Computed values

Within DFT-PBEsol, a neutral La_Rh center (6-fold site) in monoclinic La-Rh-Au compound La₃Rh₇Au₂ (C2/m) (36-atom cell, from the pure elements) is found to have an energy of formation of 1.25 eV.
A neutral Ti_Rh center (site 1 of 2) in tetragonal Al2 Cu1 Fe1 Rh2 Ti2 (P4̄m2) (32-atom cell, from the pure elements) was studied in MACE-MPA-0 (machine-learned potential), where its energy of formation equals 2.39 eV.
Within DFT-PBEsol, a neutral Rh_Mo center in orthorhombic Mo-Rh compound MoRh₂ (Cmcm) (36-atom cell, Rh-rich) is found to have an energy of formation of -0.43 eV.
Within DFT-HSE06, a neutral Va_O center in trigonal strontium osmium oxide (Sr₂OsO₆) (P3̄) (27-atom cell, from the pure elements) (remark: doubtful: it includes the strain energy of another functional's geometry) is found to have an energy of formation of 0.06 eV.
A neutral Va_S center in monoclinic F1 Mg1 Na1 O4 S1 (C2/c) (32-atom cell, from the pure elements) was studied in DFT-PBEsol, where its energy of formation equals 14.42 eV.
Within r2SCAN+D3(BJ), a neutral Va_In center (site 4 of 5) in trigonal Ga3 In5 S3 Se5 (P3m1) (48-atom cell, from the pure elements) is found to have an energy of formation of 3.92 eV.
Within DFT-PBEsol, a neutral Va_Au center in tetragonal silver gold indium antimonide (AgAu₂InSb₂) (P4̄m2) (24-atom cell, from the pure elements) is found to have an energy of formation of 0.50 eV.
A neutral H interstitial in La6Sn2Te3S (P-1) (36-atom cell, from the pure elements) was studied in DFT-HSE06 (remark: doubtful: it includes the strain energy of another functional's geometry), where its energy of formation equals -0.27 eV.
A neutral Biᵢ center in trigonal Au-Cu-Sn-Bi compound AuCu₃Sn₂Bi₂ (P3m1) (32-atom cell, from the pure elements) was studied in SevenNet-l3i5 (machine-learned potential) (remark: doubtful), where its energy of formation equals 1.20 eV.
Within MACE-MPA-0 (machine-learned potential), a neutral Va_Sb center (5-fold site) in tetragonal strontium palladium tin antimonide (Sr₂Pd₄SnSb₃) (P4̄m2) (30-atom cell, from the pure elements) is found to have an energy of formation of 2.38 eV.
A neutral Va_S center in trigonal Be2 S1 Se5 Zn4 (P3m1) (48-atom cell, from the pure elements) was studied in PET-MAD-S 1.6 (machine-learned potential), where its energy of formation equals 4.45 eV.
Within PET-OMat-S (machine-learned potential), a neutral Va_La center (12-fold site) in trigonal lanthanum aluminum silicide (La₃Al₄Si₆) (P3̄m1) (52-atom cell, from the pure elements) is found to have an energy of formation of 3.81 eV.
A neutral S_Sn center (site 2 of 2) in trigonal titanium tin sulfide (TiSnS₄) (P3m1) (36-atom cell, from the pure elements) was studied in PET-OMat-S+D3(BJ) (machine-learned potential), where its energy of formation equals 2.44 eV.
Within DFT-r2SCAN, a neutral Hf-on-Al antisite (site 2 of 4) in Sc3HfAl8 (Cm) (36-atom cell, from the pure elements) is found to have an energy of formation of 1.87 eV.
Within r2SCAN+rVV10, a neutral Va_In center (site 1 of 2) in triclinic Ga3 In2 P4 Sb1 (P1) (30-atom cell, from the pure elements) (remark: doubtful) is found to have an energy of formation of 3.77 eV.
Within rev-vdW-DF2, a neutral Va_Se center (next to 2 Hf and 1 Zr) in monoclinic hafnium zirconium tantalum selenide (HfZr₂TaSe₈) (P2/m) (24-atom cell, from the pure elements) is found to have an energy of formation of 3.61 eV.
Within DFT-r2SCAN, a neutral Va_Cu center in tetragonal Cu2 Ga2 Hf1 Ni2 Ti1 (P4̄m2) (32-atom cell, from the pure elements) is found to have an energy of formation of 0.07 eV.
A neutral W-on-Rh antisite in W2IrRh (I4/mmm) (32-atom cell, from the pure elements) was studied in DFT-PBEsol, where its energy of formation equals 1.50 eV.
Within PBEsol+D3(BJ), a neutral Hᵢ center in tetragonal B1 P1 Se4 (I4̄) (30-atom cell, from the pure elements) (remark: doubtful: it includes the strain energy of another functional's geometry) is found to have an energy of formation of 0.77 eV.
Within mBEEF, a neutral Va_Sc center (13-fold site) in trigonal ordered Sc₄.₅Al₁.₅N (P3̄m1) (28-atom cell, from the pure elements) (remark: doubtful: it includes the strain energy of another functional's geometry) is found to have an energy of formation of 1.76 eV.
Within DFT-PBEsol, a neutral Cd_S center in tetragonal ordered Mg₀.₅Cd₀.₅S (P4̄m2) (32-atom cell, from the pure elements) is found to have an energy of formation of 5.12 eV.
Within DFT-r2SCAN, a neutral Va_Sn center (site 1 of 3) in triclinic S5 Se3 Sn3 Ti1 (P1) (24-atom cell, from the pure elements) (remark: doubtful: it includes the strain energy of another functional's geometry) is found to have an energy of formation of 3.19 eV.
Within DFT-PBEsol, a neutral Hᵢ center in tetragonal Y-Al compound Y₃Al₂ (P4/mbm) (30-atom cell, Al-rich) is found to have an energy of formation of -1.03 eV.
Within DFT (LDA), a neutral In_P center (next to 4 Al) in orthorhombic indium aluminum phosphide (InAl₅P₆) (C222) (24-atom cell, from the pure elements) (remark: doubtful: it includes the strain energy of another functional's geometry) is found to have an energy of formation of 3.62 eV.